We ran DFT (r2SCAN) on MoTa35N18 [Cm] and found that its net moment is 0.00 μB per atom.
When the (11-23) surface of RhTi3Se6 [R-3] is calculated with DFT (r2SCAN), the adsorption energy of whole H2 in r2SCAN is -0.15 eV.